Crystal	Symmetry	Case	Functional	Remark	Result	measured
zinc iron oxide (Zn3Fe3O8)	C2/m, #12	double counting: following, kelvin: 600	PBEsol+DMFT at 600 K, paramagnetic	-	gap of the paramagnet by DMFT 1.0 eV; paramagnet's largest lasting local moment along one axis by DMFT 4.7 μB; largest instantaneous local moment along one axis by DMFT 4.72 μB	-
BaMnO2	Cmcm	-	DFT (r2SCAN)	-	density 5.94 g/cm³; energy above competing phases 34 meV/atom; cohesive energy 5.13 eV/atom; states at Fermi level 0.04 per eV per atom	-
europium gold germanide (EuAuGe)	R32, #155	-	DFT (r2SCAN)	-	theoretical band gap 0.00 eV	-
BiTeI	P3m1	-	vdW-DF3-opt2	-	density 6.78 g/cm³; energy above competing phases -32 meV/atom	density = 6.91 g/cm³ (experimental density)
Dion–Jacobson O10RbSr2Ta3	-	-	hybrid DFT (HSE06)	-	theoretical band gap 3.54 eV	-
manganese hafnium zirconium oxide (Mn2HfZrO6)	R3, #146	-	DFT (r2SCAN)	-	largest atomic moment 4.09 μB; magnetisation 0.00 T; lead of parallel spins over the best other order -45 meV per magnetic atom	-
AsBeNaO4	R-3m, #166	-	r2SCAN+rVV10	-	volume 12.5 Å³/atom	-
thallium palladium fluoride (Tl2PdF4)	P4/mmm, #123	-	hybrid DFT (HSE06)	-	theoretical band gap 3.16 eV	-
cesium gold chloride (CsAuCl2)	Pa-3, #205	-	DFT (r2SCAN)	-	theoretical band gap 4.03 eV	-
sodium iron oxide (Na3FeO2)	Fmmm, #69	-	DFT (r2SCAN)	-	density 2.49 g/cm³; energy above competing phases 90 meV/atom; cohesive energy 3.50 eV/atom	-
yttrium copper sulfide (Y3Cu7S8)	P3m1, #156	-	DFT (PBE)	-	theoretical band gap 1.02 eV	-
Fe2GeSe5	C2, #5	transition: Néel	r2SCAN linear response	-	mean-field Néel temperature by linear response 1254 K; Curie-Weiss temperature by linear response -1224 K; magnon bandwidth by linear response 155 meV; magnon speed by linear response 74.0 km/s	-
lithium calcium aluminum silicide (LiCa2AlSi2)	Pmc21, #26	-	DFT (r2SCAN)	-	volume 20.8 Å³/atom	-
manganese(II) chloride	I-42d, #122	-	PBE+U	-	volume 33.9 Å³/atom	-
Ca2ClO3Ru	Pc, #7	-	r2SCAN+rVV10	-	net magnetic moment 0.00 μB/atom	-
thallium tetrafluoroborate	I41/amd, #141	-	r2SCAN+rVV10	-	density 5.54 g/cm³; cohesive energy 4.87 eV/atom	-
Mo2NNdSi	Cmcm, #63	-	DFT (PBE)	-	density 7.65 g/cm³; energy above competing phases 42 meV/atom; states at Fermi level 0.40 per eV per atom	-
Mn3PdO8	R-3m	-	DFT (HSE06)	-	band gap of the HSE06 run from which G0W0 starts 3.03 eV	-
sodium manganese aluminum hydride (Na2MnAlH6)	Fm-3m, #225	no spin	DFT (r2SCAN)	-	formation energy -0.04 eV/atom	-
BaCaCuMnO5	P4/nmm	-	DFT (r2SCAN)	the magnetic order is undecided	net magnetic moment 0.00 μB/atom	-
NaCo2ScO6	Pmc21	-	hybrid DFT (HSE06)	-	theoretical band gap 1.35 eV	-
CaMg3Mn4O12	Im-3	-	r2SCAN+U	-	density 4.58 g/cm³; energy above competing phases 83 meV/atom	-
niobium vanadium oxide (NbVO4)	I41md, #109	-	DFT (PBE)	-	largest atomic moment 1.36 μB; magnetisation 0.35 T; size of the spin polarisation at Fermi level 100 %; lead of parallel spins over the best other order 15 meV per magnetic atom	-
manganese vanadium oxide (MnV4O5)	P21/m, #11	-	r2SCAN+U	-	formation energy -2.09 eV/atom	-